First-principles data

When Ga3Pt2Rh3 (Immm) is calculated with r²SCAN, the interband ε2 (0.5 eV) is 69, the interband ε2 (0.75 eV) is 43, the interband ε2 (1 eV) is 37, the interband ε2 (1.25 eV) is 33, the interband ε2 (1.5 eV) is 25 and the interband ε2 (2 eV) is 20.

When CaCuIrLa (Amm2) is calculated with r²SCAN, the interband ε2 (3 eV) is 12 and the interband ε2 (5 eV) is 6.1.

When B4Mo3Sc (Amm2) is calculated with r²SCAN, the interband ε2 (0.5 eV) is 54, the interband ε2 (0.75 eV) is 43, the interband ε2 (1 eV) is 52, the interband ε2 (1.25 eV) is 42, the interband ε2 (1.5 eV) is 30 and the interband ε2 (2 eV) is 25.

When AgSe2Te (P4/mmm) is calculated with r2SCAN+rVV10, the interband ε2 (0.5 eV) is 138, the interband ε2 (0.75 eV) is 81, the interband ε2 (1 eV) is 66, the interband ε2 (1.25 eV) is 29, the interband ε2 (1.5 eV) is 15 and the interband ε2 (2 eV) is 6.4.